First-principles data

r2SCAN run on orthorhombic Na3Sr2CaSb2Bi (Amm2), neutral Va_Na center (site 2 of 2), 36-atom cell, from the pure elements finished: formation energy = 1.54 eV
rMS-RPBEl run on cubic ZnAl5S8 (F-43m), Se_S center (next to 3 Al and 1 Zn), 1 in 32 (remark: doubtful) finished: density of states within about 0.4 eV of the Fermi level = 0.159 states/eV per atom
r2SCAN run on rhombohedral Ba2Pd6GeAs (R-3m), (11-20)-oriented surface, 6.7 Å film finished: surface energy = 0.91 J/m2
PET-OMAD-S (machine-learned potential) run on tetragonal Y3PSb2 (I4/mmm), (100)-oriented surface, 6.3 Å film finished: surface energy = 1.22 J/m2
rVV10 run on trigonal Hf2ZrSnSe8 (P3m1), As_Se center (site 3 of 8), 1 in 24 finished: theoretical gap between filled and empty levels = 0.000 eV
HSE06 run on rhombohedral Ti2W5 (R-3m) finished: elastic constant C33 = 434.0 GPa, elastic constant C44 = 95.46 GPa, Poisson's ratio (Hill average) = 0.341
PBEsol run on tetragonal HfIn2 (I4_1/amd) (remark: without LO-TO splitting) finished: highest zone-center phonon frequency = 171 cm-1
BEEF-vdW run on monoclinic La4PdPt3Si4 (C2) (remark: doubtful: it includes the strain energy of another functional's geometry) finished: formation energy = -1.07 eV/atom
LDA run on monoclinic BaGa4O7 (C2/c), neutral Va_O center (site 2 of 4), 24-atom cell, from the pure elements (remark: doubtful: it includes the strain energy of another functional's geometry) finished: formation energy = 4.73 eV
HSE06 run on monoclinic Sc4PSe2S (P2/m), neutral P_Se center (site 1 of 2), 32-atom cell finished: density of states within about 0.4 eV of the Fermi level = 0.355 states/eV per atom
HSE06 run on orthorhombic Au5Ag6Ga (Immm), (001)-oriented surface, 11.9 Å film finished: density of states within about 0.2 eV of the Fermi level = 0.271 states/eV per atom
PBEsol run on monoclinic SrIrO4 (C2/c), (001)-oriented surface, 10.2 Å film finished: density of states within about 0.2 eV of the Fermi level = 0.554 states/eV per atom
HISS run on orthorhombic HfGeSi2O8 (Cmm2), (010)-oriented surface, 9.5 Å film (remark: doubtful: it includes the strain energy of another functional's geometry) finished: surface energy = 1.24 J/m2
HSE06 run on B2 CoGa (Pm-3m) finished: density of states within about 0.4 eV of the Fermi level = 0.335 states/eV per atom
r2SCAN run on Ti2Fe (I4/mmm), (100) surface, 8.9 Å film (remark: doubtful) finished: density of states within about 0.2 eV of the Fermi level = 0.891 states/eV per atom, spin polarisation near the Fermi level = 1.84 %, largest spin moment on one atom = 3.089 μB
HSE03 run on tetragonal Ta5Rh4Pd (P4/mmm), (101)-oriented surface, 5.6 Å film finished: theoretical band gap = 0.00 eV
PBEsol run on trigonal Mg2Tl (P31m), neutral Va_Tl center (site 1 of 2), 54-atom cell finished: density of states within about 0.4 eV of the Fermi level = 0.390 states/eV per atom
r2SCAN run on Mg2La3In (P4/mmm) finished: volume = 31.4 Å³/atom
N12 run on HfZr3S8, As substituting for S (next to 3 Zr) in a sheet, 1 in 24 finished: work function = 6.04 eV
r2SCAN run on hexagonal MgFe6Ge6 (P6/mmm) finished: net magnetic moment = 1.04 μB/atom
HSE06 run on Pb3S2Se (P4/mmm), Sn substituting for Pb (next to 5 S and 1 Se), 1 in 12 (remark: doubtful: it includes the strain energy of another functional's geometry) finished: substitution energy = 0.35 eV
PBEsol run on tetragonal YbZn11 (I4_1/amd), neutral Yb_Zn center (site 2 of 3), 24-atom cell finished: density of states within about 0.4 eV of the Fermi level = 1.303 states/eV per atom
r2SCAN run on tetragonal Ni5Ga2Si (I4/mmm) finished: lattice constant a = 3.641 Å, lattice constant c = 13.51 Å, density = 8.550 g/cm³, mean distance to the nearest neighbour = 2.452 Å, shortest distance between two atoms = 2.448 Å
SevenNet-l3i5 (machine-learned potential) run on tetragonal Mg5LaAg4 (P4/mmm), neutral Va_Ag center (site 1 of 2), 40-atom cell, from the pure elements (remark: doubtful: it relaxed to a cell whose proportions differ from the given one's by over 8%) finished: formation energy = 0.81 eV
HSE06 run on BaSr2Fe2O6 (I4/mmm), (101) surface, 3.8 Å film (remark: not the ground state) finished: largest spin moment on one atom = 3.881 μB
r2SCAN run on Sc2S3 (Fddd), (010) surface, 10.3 Å film finished: surface energy = 0.55 J/m2
HSE06 run on Y5InTe4, (001)-oriented film, about 9 Å thick (on the ordered crystal's own axes), with Ga for the outermost In finished: density of states within about 0.2 eV of the Fermi level = 0.307 states/eV per atom
HISS run on rhombohedral IrAlF6 (R-3), (10-10)-oriented surface, 4.3 Å film finished: ionization energy = 9.37 eV
TM run on trigonal Co11Pd3 (P3m1) (remark: doubtful: it includes the strain energy of another functional's geometry) finished: formation energy = 0.07 eV/atom
PET-OMat-S (machine-learned potential) run on Au6AgSn8 (R-3) finished: shear modulus (Hill average) = 6.32 GPa, Young's modulus (Hill average) = 18.34 GPa, elastic constant C11 = 72.81 GPa, elastic constant C12 = 62.53 GPa, elastic constant C13 = 54.35 GPa, elastic constant C33 = 72.55 GPa
LDA run on tetragonal Ca2AsH (P4/nmm), (001)-oriented surface, 8.1 Å film finished: electron affinity = 1.77 eV
PBEsol run on monoclinic In2Ga2AlN5 (Cm), Ge_Al center, 14.3% Ge finished: theoretical widest gap near the Fermi level = 0.685 eV, theoretical gap between filled and empty levels = 0.000 eV